DFT results

## tetragonal GaRh5Sc4 in No. 123
r2SCAN meta-GGA results
number of 4p electrons per gallium atom in filled states: 2.2
barycentre of the filled part of the Ga 4p band referenced to the Fermi energy: -3.97 eV

## monoclinic RuTl2Cl4F2 in No. 12
r2SCAN+rVV10 results
me* along b: 8.5 mₑ
effective mass of electrons at an angle of 22° to [101]: 10 mₑ

## monoclinic NpIn3Sc2Se6 in No. 12, 237Np Mössbauer spectrum
r2SCAN+rVV10 results
isomer shift (IS) at the Np site relative to NpAl2: 20 mm/s

## CaIr2O6 in P-31m
HSE06 hybrid DFT results
electron band mass: 8.90 mₑ